DFT results

Within r²SCAN, LaAuGa (space group P-6m2, No. 187) is found to have a 400–700 nm absorption cross section per volume of a sphere in water in the small-particle limit of 20 μm²/μm³ and a 700–1350 nm absorption cross section per volume of a sphere in water in the small-particle limit of 5.7 μm²/μm³. C1b MnNiSb was studied in r²SCAN, where its 400–700 nm absorption cross section per volume of a sphere in water in the small-particle limit equals 12 μm²/μm³ and its 700–1350 nm absorption cross section per volume of a sphere in water in the small-particle limit equals 13 μm²/μm³. BaAu5 (space group P6/mmm, No. 191) was studied in r²SCAN, where its 400–700 nm absorption cross section per volume of a sphere in water in the small-particle limit equals 28 μm²/μm³ and its 700–1350 nm absorption cross section per volume of a sphere in water in the small-particle limit equals 6.6 μm²/μm³. Within r²SCAN, RbAmO2 (space group P63/mmc, No. 194) is found to have a 400–700 nm absorption cross section per volume of a sphere in water in the small-particle limit of 5.0 μm²/μm³ and a 700–1350 nm absorption cross section per volume of a sphere in water in the small-particle limit of 3.3 μm²/μm³. Within r²SCAN, Sc3Cu2Zn3 (space group P-62m, No. 189) is found to have a 400–700 nm absorption cross section per volume of a sphere in water in the small-particle limit of 25 μm²/μm³ and a 700–1350 nm absorption cross section per volume of a sphere in water in the small-particle limit of 5.5 μm²/μm³. Within r²SCAN, HfNiAl4 (space group Cmcm, No. 63) is found to have a 400–700 nm absorption cross section per volume of a sphere in water in the small-particle limit of 10 μm²/μm³ and a 700–1350 nm absorption cross section per volume of a sphere in water in the small-particle limit of 3.7 μm²/μm³. LaZrIr2Zn (space group I-4m2, No. 119) was studied in r²SCAN, where its 400–700 nm absorption cross section per volume of a sphere in water in the small-particle limit equals 12 μm²/μm³ and its 700–1350 nm absorption cross section per volume of a sphere in water in the small-particle limit equals 5.6 μm²/μm³. MnNiSi (space group P-62m) was studied in r²SCAN, where its 400–700 nm absorption cross section per volume of a sphere in water in the small-particle limit equals 14 μm²/μm³ and its 700–1350 nm absorption cross section per volume of a sphere in water in the small-particle limit equals 4.8 μm²/μm³. Within r²SCAN, Y2MgZn2 (space group Cmmm, No. 65) is found to have a 400–700 nm absorption cross section per volume of a sphere in water in the small-particle limit of 26 μm²/μm³ and a 700–1350 nm absorption cross section per volume of a sphere in water in the small-particle limit of 7.1 μm²/μm³. Within r²SCAN, Cs2KPa2O7 (space group I4/mmm, No. 139) is found to have a 400–700 nm absorption cross section per volume of a sphere in water in the small-particle limit of 3.3 μm²/μm³ and a 700–1350 nm absorption cross section per volume of a sphere in water in the small-particle limit of 8.0 μm²/μm³. HfZr3Sb4 (space group P3m1) was studied in r²SCAN, where its 400–700 nm absorption cross section per volume of a sphere in water in the small-particle limit equals 15 μm²/μm³ and its 700–1350 nm absorption cross section per volume of a sphere in water in the small-particle limit equals 6.1 μm²/μm³. Within r²SCAN, ordered BaMg0.5Zn1.5Pt2 (space group P-4m2, No. 115) is found to have a 400–700 nm absorption cross section per volume of a sphere in water in the small-particle limit of 22 μm²/μm³ and a 700–1350 nm absorption cross section per volume of a sphere in water in the small-particle limit of 5.9 μm²/μm³. Within r²SCAN, La2Ni2In (space group P4/mbm, No. 127) is found to have a 400–700 nm absorption cross section per volume of a sphere in water in the small-particle limit of 17 μm²/μm³ and a 700–1350 nm absorption cross section per volume of a sphere in water in the small-particle limit of 5.3 μm²/μm³. Within r²SCAN, TiP (space group P63/mmc, No. 194) is found to have a 400–700 nm absorption cross section per volume of a sphere in water in the small-particle limit of 15 μm²/μm³ and a 700–1350 nm absorption cross section per volume of a sphere in water in the small-particle limit of 4.7 μm²/μm³. La15Mg4Al (space group P4/mmm) was studied in r²SCAN, where its 400–700 nm absorption cross section per volume of a sphere in water in the small-particle limit equals 15 μm²/μm³ and its 700–1350 nm absorption cross section per volume of a sphere in water in the small-particle limit equals 3.6 μm²/μm³. Within r²SCAN, LaZnAl (space group Pnma, No. 62) is found to have a 400–700 nm absorption cross section per volume of a sphere in water in the small-particle limit of 13 μm²/μm³ and a 700–1350 nm absorption cross section per volume of a sphere in water in the small-particle limit of 4.0 μm²/μm³.